Simulation summary

According to r²SCAN, ZrMn2 in R-3m, rhombohedral has an imaginary dielectric function ε_2 (interband only) at 0.5 eV of 49, an imaginary dielectric function ε_2 (interband only) at 0.75 eV of 41, an imaginary dielectric function ε_2 (interband only) at 1 eV of 38, an imaginary dielectric function ε_2 (interband only) at 1.25 eV of 30, an imaginary dielectric function ε_2 (interband only) at 1.5 eV of 25 and an imaginary dielectric function ε_2 (interband only) at 2 eV of 23.

According to r2SCAN+rVV10, MgIn2Bi in P4/mmm, tetragonal has an imaginary dielectric function ε_2 (interband only) at 0.5 eV of 48, an imaginary dielectric function ε_2 (interband only) at 0.75 eV of 59, an imaginary dielectric function ε_2 (interband only) at 1 eV of 40, an imaginary dielectric function ε_2 (interband only) at 1.25 eV of 39, an imaginary dielectric function ε_2 (interband only) at 1.5 eV of 34 and an imaginary dielectric function ε_2 (interband only) at 2 eV of 27.